| Formula | Space group | System | Method | Remark | Result |
|---|---|---|---|---|---|
| GeNiPdSi | #6 | under biaxial strain of +4.5% in the (001) plane | SevenNet-0 (machine-learned potential) | doubtful: it relaxed to a cell whose proportions differ from the given one's by over 8% | E$_{strain}$ 19.40 meV per atom; mean biaxial stress (tension positive) 4.545 GPa |
| Ag2CO3 | P21/m | +3% biaxial strain in the (100) plane | DFT-PBEsol | - | E$_{strain}$ 7.541 meV per atom; mean biaxial stress (tension positive) 3.153 GPa |
| Ga$_2$InN$_3$ | #8 | [010] axis strained uniaxially by -1% | PET-MAD-S 1.6 (machine-learned potential) | - | E$_{strain}$ 0.876 meV per atom; tension-positive uniaxial stress -2.292 GPa |
| TaW$_3$ | #223 | under biaxial strain of -2% in the (110) plane | EAM (force field) | - | E$_{strain}$ 20.15 meV per atom; mean biaxial stress (tension positive) -9.795 GPa |
| AgAu$_2$N | #123 | under biaxial strain of -0.5% in the (001) plane | PET-OMat-S (machine-learned potential) | - | E$_{strain}$ 0.714 meV per atom; mean biaxial stress (tension positive) -1.137 GPa |
| BH$_8$NaO$_7$ | #2 | under biaxial strain of -2% in the (001) plane | MACE-MPA-0+D3(BJ) (machine-learned potential) | - | E$_{strain}$ 1.107 meV per atom; mean biaxial stress (tension positive) -1.034 GPa |
| Al$_2$LaO$_6$Y | #155 | [0001] axis strained uniaxially by +1% | PET-MAD-S 1.6 (machine-learned potential) | - | E$_{strain}$ 1.159 meV per atom; tension-positive uniaxial stress 3.508 GPa |
| cubic Cu$_5$Lu | - | under biaxial strain of -1% in the (001) plane | PET-OMAD-S (machine-learned potential) | - | E$_{strain}$ 1.542 meV per atom; mean biaxial stress (tension positive) -1.842 GPa |